Calculated properties

When Na₃Fe₂S₄ (Pnma, #62) is calculated with r2SCAN, the Na RMS displacement per axis at 0 K is 0.077 Å, the Fe RMS displacement per axis at 0 K is 0.047 Å and the S RMS displacement per axis at 0 K is 0.058 Å.
We ran r2SCAN on BaSn3O4 (P-62c) and found that its Ba RMS displacement per axis at 0 K is 0.039 Å, its Sn RMS displacement per axis at 0 K is 0.038 Å and its O RMS displacement per axis at 0 K is 0.063 Å.
When SrV4O9 (P4/n) is calculated with r2SCAN+U, the Sr RMS displacement per axis at 0 K is 0.041 Å, the V RMS displacement per axis at 0 K is 0.039 Å and the O RMS displacement per axis at 0 K is 0.060 Å.
When TiNiSb (F-43m) is calculated with r2SCAN, the Ti RMS displacement per axis at 0 K is 0.045 Å, the Ni RMS displacement per axis at 0 K is 0.044 Å and the Sb RMS displacement per axis at 0 K is 0.034 Å.
When Ta4BTe8 (Pbam) is calculated with r2SCAN+rVV10, the Ta RMS displacement per axis at 0 K is 0.029 Å, the B RMS displacement per axis at 0 K is 0.053 Å and the Te RMS displacement per axis at 0 K is 0.037 Å.
We ran r2SCAN on MnIr₃ (Pm3̄m, #221) and found that its Mn RMS displacement per axis at 0 K is 0.038 Å and its Ir RMS displacement per axis at 0 K is 0.027 Å.
We ran r2SCAN+rVV10 on Mg(H₂PO₄)₂·2H₂O (P2₁/c, #14) and found that its Mg RMS displacement per axis at 0 K is 0.053 Å, its H RMS displacement per axis at 0 K is 0.131 Å, its P RMS displacement per axis at 0 K is 0.045 Å and its O RMS displacement per axis at 0 K is 0.066 Å.
We ran r2SCAN+rVV10 on Cu(IO3)2·2H2O (P21/c) and found that its Cu RMS displacement per axis at 0 K is 0.046 Å, its H RMS displacement per axis at 0 K is 0.129 Å, its I RMS displacement per axis at 0 K is 0.036 Å and its O RMS displacement per axis at 0 K is 0.065 Å.
We ran r2SCAN+rVV10 on AcHICl (R3m, #160) and found that its Ac RMS displacement per axis at 0 K is 0.034 Å, its H RMS displacement per axis at 0 K is 0.140 Å, its I RMS displacement per axis at 0 K is 0.044 Å and its Cl RMS displacement per axis at 0 K is 0.059 Å.
We ran r2SCAN on SrBiO₂F (P2₁/m, #11) and found that its Sr RMS displacement per axis at 0 K is 0.041 Å, its Bi RMS displacement per axis at 0 K is 0.033 Å, its O RMS displacement per axis at 0 K is 0.062 Å and its F RMS displacement per axis at 0 K is 0.070 Å.
When ZnMn₃Cr₈S₁₆ (R3m, #160) is calculated with r2SCAN, the Zn RMS displacement per axis at 0 K is 0.045 Å, the Mn RMS displacement per axis at 0 K is 0.046 Å, the Cr RMS displacement per axis at 0 K is 0.041 Å and the S RMS displacement per axis at 0 K is 0.048 Å.
We ran r2SCAN on Ti4GeSi7 (P-1) and found that its Ti RMS displacement per axis at 0 K is 0.038 Å, its Ge RMS displacement per axis at 0 K is 0.038 Å and its Si RMS displacement per axis at 0 K is 0.047 Å.
We ran r2SCAN on Ba₂MgMoO₆ (Fm3̄m, #225) and found that its Ba RMS displacement per axis at 0 K is 0.035 Å, its Mg RMS displacement per axis at 0 K is 0.050 Å, its Mo RMS displacement per axis at 0 K is 0.030 Å and its O RMS displacement per axis at 0 K is 0.057 Å.
We ran r2SCAN on BaAu2P4 (Fddd) and found that its Ba RMS displacement per axis at 0 K is 0.047 Å, its Au RMS displacement per axis at 0 K is 0.037 Å and its P RMS displacement per axis at 0 K is 0.052 Å.
We ran r2SCAN on Mg₂PdO₄ (Imma, #74) and found that its Mg RMS displacement per axis at 0 K is 0.049 Å, its Pd RMS displacement per axis at 0 K is 0.029 Å and its O RMS displacement per axis at 0 K is 0.051 Å.
When ZnSiO₃ (Pbca, #61) is calculated with r2SCAN, the Zn RMS displacement per axis at 0 K is 0.044 Å, the Si RMS displacement per axis at 0 K is 0.041 Å and the O RMS displacement per axis at 0 K is 0.057 Å.